DFT results

compound, system, method, remark, initial-state Mo 3d XPS shift produced by the defect at a single atomic site 3.4 Å from its center [eV], initial-state O 1s XPS shift produced by the defect at a single atomic site 3.5 Å from its center [eV], initial-state Al 2p XPS shift produced by the defect at a single atomic site 3.6 Å from its center [eV]
amorphous Al₂O₃ sandwiched between Mo(110) electrodes with 6.2 additional O atoms/nm², "Ti on Al's site (2.3 Å into the amorphous Al2O3 from the electrode's outer plane; nearest its centre are Ti at 0.0 Å, O at 1.9 Å and O at 2.0 Å) in a stack", PBEsol on r2SCAN geometries, "atoms' shifts narrowly missed their lab check; one small model of the interface; the stack has a lower, rebuilt form; includes a wider rearrangement of the stack; atoms move off their sites", -0.09, -0.18, -0.07